Calculated properties

Within rev-vdW-DF2, solid Zn(tmeda)(C3F5O2)(Et) (C3F5O2 has SMILES O=C([O-])C(F)(F)C(F)(F)F) (molecular crystal, SG P21/c, 4 f.u./primitive cell) (remark: this method missed its lab check on differences between like compounds; this functional's sublimation energies depend on the pseudopotentials) is found to have a static sublimation energy (no vibrations) of 127.5 kJ/mol, a sublimation enthalpy at 298 K (estimated as the static energy minus 2RT) of 122.6 kJ/mol, an energy to separate the crystal into unrelaxed molecules of 139.1 kJ/mol and an energy change of a free molecule on relaxing from its shape in the crystal of -11.6 kJ/mol. Within r2SCAN + SOC + Boltzmann transport with a constant mean free path, tetragonal ZrNi₂Al₅ (I4/mmm, tetragonal) (at the r2SCAN equilibrium geometry) (remark: not checked against measurements) is found to have a transverse orbital magnetoresistance Δρ/ρ (averaged over three axes, with field times mean free path at 100 T nm) of 1.4 %, a transverse orbital magnetoresistance Δρ/ρ (averaged over three axes, with field times mean free path at 1000 T nm) of 42 %, a longitudinal orbital magnetoresistance Δρ/ρ (averaged over three axes, with field times mean free path at 100 T nm) of 0.54 % and a longitudinal orbital magnetoresistance Δρ/ρ (averaged over three axes, with field times mean free path at 1000 T nm) of 16 %. gaseous ZrCl3(OSiMe3) (name: trichloro(trimethylsiloxo)zirconium) was studied in ωB97M-V without VV10//ωB97X-D3(BJ) (remark: not checked against measurements), where its mean static electronic polarizability equals 21.9 Å³. The reaction Mo(MeCp)(CO)2(NO) → Mo(CO)2(NO)* + MeCp* (opening one of the surface's Si-Si bonds; Mo(MeCp)(CO)2(NO) = dicarbonyl(methylcyclopentadienyl)(nitrosyl)molybdenum) on dimerized Si(100)-(2×1) surface saturated with one H atom per dimer atom (1.18 nm² surface unit cell, gas-phase pressure of 10 Pa) was studied in transition-state theory on rev-vdW-DF2//r2SCAN+rVV10 (remark: this method missed its lab check on sticking probabilities; a lower path may exist; the product can fall back, so it assumes a further step that takes 1 s; with estimated vibrations), where its log10 of the net rate per site in s⁻¹, ignoring competing reactions (150 °C) equals -35.4, its log10 of the net rate per site in s⁻¹, ignoring competing reactions (250 °C) equals -31.3, its log10 of the net rate per site in s⁻¹, ignoring competing reactions (350 °C) equals -28.5 and its log10 of the net rate per site in s⁻¹, ignoring competing reactions (450 °C) equals -26.5.